First-principles data

O vacancy near the amorphous HfO2/amorphous Al2O3 interface (0.9 Å into the amorphous HfO2 from interface 1, at a site bonded to 1 Al + 2 Hf) was studied in HSE06 (remark: one site in one model; a metastable level; the defect moves or rebonds away from this site; a nearby site is lower; a lower state of another sort isn't counted; not converged with the cell's size; a lower structure may be missing; this method missed its lab check; includes rebonding), where its optical (vertical) transition level ε_opt(+1→+2) with respect to the valence band maximum of amorphous HfO2 equals 1.33 eV and its ΔQ (+2/+1) equals 22.4 amu^½ Å.